When an In atom (in C2H6In; bonded to 2 C, and to 2 O of the surface) of the adsorbed product of the step O-H* + InMe3 → O-InMe2* + CH4 on (101) surface of α-cristobalite SiO₂ with a single-silanol density of 4.9 nm⁻² (coverage 0.61 per nm²) is calculated with r2SCAN on r2SCAN+rVV10 geometries (remark: the product may have lower forms), the ground-state q_Bader(In) is 1.41 e, the Bader charge on core-ionised In, counting the hole's positive charge is 1.82 e and the number of electrons gained by the adsorbate on core-hole formation from Bader analysis, which overestimates the charge transfer is 0.18.
When F_O–Vac_In in cubic In₂O₃ (charge -2, on the In site with 6 O at 2.18 Å, atom: In with 5 O at 2.10 to 2.24 Å and 1 F at 2.21 Å, 2.2 Å from the defect) is calculated with r2SCAN, the In Bader charge q (ground state) is 1.95 e and the shift in the QTAIM atomic charge of In from its value in the defect-free crystal is 0.02 e.
When In_W in a-WN (mean over sites) is calculated with r2SCAN (remark: a learned potential made the glass), the electrons lost by In according to Bader charge analysis is 1.25 e, the volume assigned to indium by Bader partitioning of the charge density is 13.4 Å3, the In magnetic moment is 0.0 Bohr magnetons and the distance between In and the closest atom is 2.17 Å.
When one In atom on free-standing monolayer 1H-MoTe2 with O in place of one Te of the upper face (where it lands from below) is calculated with r2SCAN+rVV10, the electrons lost by In according to Bader charge analysis is 0.54 e, the In magnetic moment (Hirshfeld) is 0.01 Bohr magnetons, the total spin magnetic moment is 1 Bohr magnetons and the nearest-neighbor In–Te distance is 3.11 Å.
When an extra In atom in amorphous InGaZnO4 (charge +3, mean over cells' lowest sites) is calculated with r2SCAN (remark: a learned potential made the glass), the electrons lost by In according to Bader charge analysis is 1.93 e and the total spin magnetic moment is 0 Bohr magnetons.
When cleavage through a sheet of In on Al sites in the (10-10) plane of AlN (P63mc) (wurtzite structure, 1.62 In per nm² or 1 per 4 primitive cells of the plane, neutral cell, cut between atomic planes 1.79 Å apart, with Al and N outermost on both sides, with In in the crystal before cleaving) is calculated with r2SCAN, the QTAIM atomic charge q(In) is 1.54 e, the shortest In-N interatomic distance is 2.093 Å and the sheet-normal dilatation is 0.07 Å.
When Ga_P in ZB InP (charge -2) is calculated with r2SCAN, the avg. Bader charge (4 In sites, 2.5 Å from defect center) is 0.56 e and the avg. Bader charge (11 P sites, 4.2 Å from defect center) is -0.84 e.
When vacancy-assisted In migration in Al₃Sc (Pm3̄m, #221) (on Al's site, paired with a vacancy of Al) is calculated with r2SCAN, the indium Bader net charge in the minimum-energy state is -0.95 e, the local magnetic moment on In in the most stable configuration is 0.0 Bohr magnetons, the defect-induced volume change upon relaxation, lowest-energy state is 5.7 Å3, the shortest In-Al distance in the lowest-energy state is 2.87 Å and the shortest In-Sc distance in the lowest-energy state is 2.90 Å.
When a surface In atom (bonded to 4 O; 4.2 Å below the adsorbate-free surface's top heavy atom) beside reacted F2 (split into F (on Ga and Zn) and F (on Zn)) on bare a-InGaZnO₄ (coverage 0.86 per nm²) is calculated with r2SCAN on r2SCAN+rVV10 geometries (remark: one small patch, and a learned potential made the glass; other products may be lower), the ground-state q_Bader(In) is 1.91 e and the Bader charge on core-ionised In, counting the hole's positive charge is 2.30 e.
We ran r2SCAN on an interstitial In atom in normal-density a-SiO₂ generated by bond switching (charge +1, mean over cells) (remark: the glass is a bond-switching model) and found that its Bader charge of In at the start of migration is 0.93 e, its total magnetisation at the starting point of the migration path is 0 Bohr magnetons, its closest-atom distance from In at the starting site for migration is 2.79 Å and its E_strain of the glass (initial state of migration) is 0.24 eV.
When In on Zn's site next to N on O's site in wurtzite ZnO (P63mc) (charge 0, atom: In with 1 N at 2.04 Å and 3 O at 2.09 Å, part of the defect) is calculated with r2SCAN, the In Bader charge q (ground state) is 1.69 e.
When In migration by the vacancy mechanism in TiAl3 (I4/mmm) (on Al's site, paired with a vacancy of Al) is calculated with r2SCAN, the QTAIM (Bader) net atomic charge of In at the saddle point is -1.03 e, the In magnetic moment at the saddle point is 0.0 Bohr magnetons, the V_rel (saddle point) is 5.3 Å3, the closest In-Al contact in the saddle-point configuration is 2.75 Å and the closest In-Ti contact in the saddle-point configuration is 2.87 Å.